Au1 Cu6 In1 S4 (space group R-3, #148), -1.5% biaxial strain in the (10-10) plane; DFT-PBEsol; c-axis length: 20.02 Å
Ir1 Pt1 (space group R-3m, #166), +1.5% biaxial strain in the (10-10) plane; DFT-r2SCAN; c-axis length: 13.59 Å; volumetric mass density: 21.40 g/cm³; average nearest-neighbor distance ⟨dNN⟩: 2.749 Å; shortest Ir–neighbor distance in the first coordination shell: 2.749 Å; longest Ir–X distance (X = first-shell neighbor): 2.808 Å; εzz (z normal to the (10-10) plane): -1.394 %